Ag₃MnSe₄ (I4̄2m), substitutional Re on the Mn site (Re_Mn), 1 out of 4 / r2SCAN / unit cell dimension a 6.032 Å / unit-cell parameter c 11.16 Å / ⟨d⟩ from the doped site to its 4 NNs 2.301 Å / lattice volume change on a per-atom basis 0.834 %
Sn₄Pd₂Sb (R3̄m), substitutional Co on the Pd site (Co_Pd), 1 out of 8 / r2SCAN / unit cell dimension a 4.504 Å / unit-cell parameter c 28.39 Å / ⟨d⟩ from the doped site to its 8 NNs 2.704 Å / lattice volume change on a per-atom basis -1.540 %
Gd₂O₃ (Ia3̄), substitutional P on the O site (P_O), 1 out of 24 / PBEsol / unit cell dimension a 10.79 Å / lattice volume change on a per-atom basis 1.875 %
AlGa₅As₃Sb₃ (Pm), substitutional Zn on the Ga site (Zn_Ga) (site 3 of 5), 1 out of 10 / PBEsol / unit cell dimension a 7.173 Å / unit cell dimension b 4.151 Å / unit-cell parameter c 10.30 Å / ⟨d⟩ from the doped site to its 4 NNs 2.532 Å / lattice volume change on a per-atom basis -0.702 %
In₆AsSb₅ (Amm2) / PBEsol / unit cell dimension a 17.17 Å / unit cell dimension b 5.957 Å / unit-cell parameter c 6.184 Å
AlZn₂Ba₂ (C2/m), substitutional Li on the Zn site (Li_Zn) (9-fold site), 1 out of 12 / PBEsol / unit cell dimension a 11.40 Å / unit cell dimension b 4.887 Å / unit-cell parameter c 11.54 Å / ⟨d⟩ from the doped site to its 2 NNs 2.707 Å / lattice volume change on a per-atom basis 1.548 %
Al₃ZnPd₄La₂ (C222) / r2SCAN / unit cell dimension a 6.061 Å / unit cell dimension b 6.473 Å / unit-cell parameter c 10.03 Å
CrN (I4/mmm) / PBEsol / unit cell dimension a 2.892 Å / unit-cell parameter c 4.045 Å